DFT results

According to MACE-MPA-0 (machine-learned potential), V2CO [P4/mmm, #123] (remark: not the ground state) has a stiffness matrix element C44 of 68.77 GPa, a ν_VRH of 0.265, a polycrystalline longitudinal sound velocity of 7.169 km s⁻¹, a shear sound speed (polycrystalline) of 4.052 km s⁻¹ and a θD from the mean sound velocity of 606.4 K. At the M06-SX level, Nb2ScLuO8 [I-4m2, #119] shows a calculated Eg (direct) of 6.000 eV.